First-principles data

According to r²SCAN+U+rVV10, a (110)-oriented surface of MnSrGe2O6 (C2/c, #15) has an EA (semi-local DFT) of 3.68 eV and an ionisation potential from a semi-local functional of 5.57 eV. According to r²SCAN+rVV10, a (110)-oriented surface of NaGe2N3 (Cmc2_1, #36) has an EA (semi-local DFT) of 1.78 eV and an ionisation potential from a semi-local functional of 5.08 eV. At the r²SCAN+U+rVV10 level, a (111)-oriented surface of MnNiBi2O6 (C2/c, #15) shows an EA (semi-local DFT) of 3.78 eV and an ionisation potential from a semi-local functional of 5.16 eV. According to r²SCAN+rVV10, a (100)-oriented surface of SnInLiSe4 (I-4, #82) (remark: about 0.4 eV less on a face of like energy) has an EA (semi-local DFT) of 4.94 eV and an ionisation potential from a semi-local functional of 6.72 eV. According to r²SCAN+rVV10, a (110)-oriented surface of GaCsS3 (P2_1/c, #14) (remark: about 0.7 eV more on a face of like energy) has an EA (semi-local DFT) of 1.85 eV and an ionisation potential from a semi-local functional of 4.71 eV. According to r²SCAN+rVV10, a (010)-oriented surface of CdHg2S3 (Cc, #9) has an EA (semi-local DFT) of 5.69 eV and an ionisation potential from a semi-local functional of 6.02 eV. At the r²SCAN+rVV10 level, the (111) surface of SrAl4O7 (C2/c) (remark: about 1.5 eV more on a face of like energy) shows an EA (semi-local DFT) of 1.71 eV and an ionisation potential from a semi-local functional of 6.13 eV. According to r²SCAN+rVV10, the (001) surface of Ca3SnSe4 (P4/mmm) (remark: from the mean of two faces 1.2 eV apart; about 0.5 eV less on a face of like energy) has an EA (semi-local DFT) of 3.37 eV and an ionisation potential from a semi-local functional of 3.86 eV. According to r²SCAN+rVV10, a (100)-oriented surface of Sn5BF13 (P2_1/c, #14) has an EA (semi-local DFT) of 3.07 eV and an ionisation potential from a semi-local functional of 7.27 eV. According to r²SCAN+rVV10, a (001)-oriented surface of HfSrO3 (Cmcm, #63) (remark: from the mean of two faces 1.6 eV apart; the crystal distorts in a learned potential) has an EA (semi-local DFT) of 0.61 eV and an ionisation potential from a semi-local functional of 5.21 eV. According to r²SCAN+rVV10, the (10-10) surface of La2Si3O9 (P63/m) has an EA (semi-local DFT) of 2.05 eV and an ionisation potential from a semi-local functional of 6.86 eV. According to r²SCAN+rVV10, the (010) surface of MgZn2Te3 (Cc) has an EA (semi-local DFT) of 3.58 eV and an ionisation potential from a semi-local functional of 5.68 eV. At the r²SCAN+rVV10 level, a (100)-oriented surface of GeTe (Pnma, #62) shows an EA (semi-local DFT) of 4.10 eV and an ionisation potential from a semi-local functional of 4.50 eV. Measurements on GeTe (R3m) find an electron affinity of 4.2 eV (2e+20 carriers per cm³, from Al-Al2O3-GeTe junction, tunnelling). According to r²SCAN+rVV10, a (10-11)-oriented surface of Mg2BaSb2 (P-3m1, #164) has an EA (semi-local DFT) of 2.71 eV and an ionisation potential from a semi-local functional of 3.86 eV. At the r²SCAN+rVV10 level, the (101) surface of strontianite (SrCO3) (Pnma) (remark: about 0.5 eV more on a face of like energy) shows an EA (semi-local DFT) of 0.81 eV and an ionisation potential from a semi-local functional of 5.90 eV. At the r²SCAN+rVV10 level, a (110)-oriented surface of Zn4B6O12Se (I-43m, #217) (remark: a learned potential puts a cut that couldn't be used 0.18 J/m² lower) shows an EA (semi-local DFT) of 2.71 eV and an ionisation potential from a semi-local functional of 7.81 eV. At the r2SCAN level, a (0001)-oriented surface of brizziite (NaSbO3) shows an EA (semi-local DFT) of 2.02 eV and an ionisation potential from a semi-local functional of 5.70 eV. According to r²SCAN+rVV10, a (0001)-oriented surface of Ga2HgS2 (R-3m, #166) has an EA (semi-local DFT) of 4.12 eV and an ionisation potential from a semi-local functional of 5.57 eV. At the r²SCAN+rVV10 level, a (100)-oriented surface of normal spinel Ga2MgO4 shows an EA (semi-local DFT) of 2.73 eV and an ionisation potential from a semi-local functional of 6.81 eV. According to r²SCAN+rVV10, the (010) surface of Ga2AlN3 (Imm2) has an EA (semi-local DFT) of 3.33 eV and an ionisation potential from a semi-local functional of 6.27 eV. According to r2SCAN, a (101)-oriented surface of Ti3GeO8 (C222, #21) (remark: about 1.0 eV less on a face of like energy) has an EA (semi-local DFT) of 4.77 eV and an ionisation potential from a semi-local functional of 7.57 eV. At the r²SCAN+rVV10 level, a (01-18)-oriented surface of AlZnPSe (R3m, #160) shows an EA (semi-local DFT) of 3.59 eV and an ionisation potential from a semi-local functional of 5.97 eV. At the r2SCAN level, a (110)-oriented surface of orthorhombic AlAgO2 (remark: from the mean of two faces 0.8 eV apart) shows an EA (semi-local DFT) of 4.98 eV and an ionisation potential from a semi-local functional of 6.24 eV. At the r²SCAN+rVV10 level, a (310)-oriented surface of Ti4SrBa3O12 (I4mm, #107) (remark: a learned potential puts a cut that couldn't be used 0.13 J/m² lower) shows an EA (semi-local DFT) of 3.59 eV and an ionisation potential from a semi-local functional of 5.83 eV. At the r²SCAN+rVV10 level, a (110)-oriented surface of ZnCdTe2 (I-42d, #122) shows an EA (semi-local DFT) of 4.03 eV and an ionisation potential from a semi-local functional of 5.45 eV. At the r²SCAN+rVV10 level, a (0001)-oriented surface of Sn2P2S6 (R-3, #148) shows an EA (semi-local DFT) of 4.09 eV and an ionisation potential from a semi-local functional of 5.71 eV. According to r²SCAN+rVV10, a (010)-oriented surface of ZnGdCsTe3 (Cmcm, #63) has an EA (semi-local DFT) of 1.24 eV and an ionisation potential from a semi-local functional of 2.92 eV. At the r²SCAN+rVV10 level, the (21-34) surface of La3ScO6 (R-3) shows an EA (semi-local DFT) of 0.31 eV and an ionisation potential from a semi-local functional of 4.78 eV. According to r²SCAN+rVV10, the (100) surface of Ag2HgSnTe2S2 (C2) has an EA (semi-local DFT) of 4.79 eV and an ionisation potential from a semi-local functional of 5.01 eV. According to r²SCAN+rVV10, a (100)-oriented surface of rock-salt PbPo has an EA (semi-local DFT) of 4.19 eV and an ionisation potential from a semi-local functional of 4.77 eV. According to r2SCAN, a (001)-oriented surface of TbNaSi2O6 (P-1, #2) (remark: 4f levels left out) has an EA (semi-local DFT) of 1.04 eV and an ionisation potential from a semi-local functional of 5.94 eV. At the r²SCAN+rVV10 level, a (100)-oriented surface of Sm4O4Se3 (Amm2, #38) (remark: a learned potential puts a cut that couldn't be used 0.13 J/m² lower; 4f levels left out) shows an EA (semi-local DFT) of 3.38 eV and an ionisation potential from a semi-local functional of 5.00 eV.